DFT results

Within r2SCAN meta-GGA, Mg2Ta4Se3S5 [Pm] is found to have a bulk modulus of 91 GPa. Within PBEsol+D3, an Au_Cd center in Cd2 Se3 Zn1 [Imm2] (substitution level 1/10) (remark: doubtful: it includes the strain energy of another functional's geometry) is found to have a substitution energy of 2.39 eV. Within PET-OMat-S (machine-learned potential), a neutral Cd vacancy (site 1 of 2) in Cd2Hg2ZnS5 [Cm] (50-atom cell, from the pure elements) is found to have a formation energy of 3.04 eV. Within PET-OMat-S+D3(BJ) (machine-learned potential), Cd1 Rb2 S4 Zn2 [C2/m] is found to have a volume of 23.9 Å³/atom. Within DFT (PBEsol), a Pb_Fe center in L12 FePd3 [Pm-3m] (substitution level 1/8) is found to have a lattice constant a of 3.854 Å, a mean distance from the doped site to its 12 nearest neighbours of 2.804 Å and a change in volume per atom of 2.209 %. Within WC, a Li_Cd[0] center in Cd1 Li1 Rb1 S2 [I-4m2] (calculated in a cell of 25 atoms) is found to have a calculated widest gap near the Fermi level of 2.157 eV and a calculated gap between filled and empty levels of 0.000 eV. N2 Na1 Ta1 [I-42d] was studied in DFT (PBEsol), where its elastic constant C33 equals 93.56 GPa, its elastic constant C44 equals 44.74 GPa, its Poisson's ratio (Hill average) equals 0.279, its longitudinal speed of sound in a polycrystal equals 4.329 km/s, its transverse speed of sound in a polycrystal equals 2.397 km/s and its elastic Debye temperature equals 318.7 K. Within r2SCAN meta-GGA, Cd1 Na2 S1 Se3 Si1 [Cm] is found to have a hole mass (harmonic mean over directions) of 0.834 m_e and an energy of mixing from Na2CdSiSe4 and Na2CdSiS4 in the I-42m structure of 0.978 meV/atom. Within HSE06 hybrid DFT, the Rh4 Sc3 Zn1(10-10) surface [R-3m] (5.1 Å thick) (remark: doubtful: it includes the strain energy of another functional's geometry) is found to have a surface energy of 1.99 J/m2. The (001) surface of HfPtPd2 [Cmcm] (4.6 Å film) was studied in r2SCAN+SOC, where its density of states within about 0.2 eV of the Fermi level equals 0.515 states/eV per atom. the N1 O5 Sc5(100) surface [C2/m] (9.4 Å thick) was studied in r2SCAN meta-GGA, where its mean distance to the nearest neighbour equals 2.096 Å, its distance between the film's outermost nuclei equals 7.895 Å and its shortest distance between two atoms equals 2.005 Å. the Al5 Pd2 Zr1(100) surface [I4/mmm] (6.1 Å thick) was studied in BEEF-vdW (remark: doubtful: it includes the strain energy of another functional's geometry), where its surface energy equals 1.68 J/m2.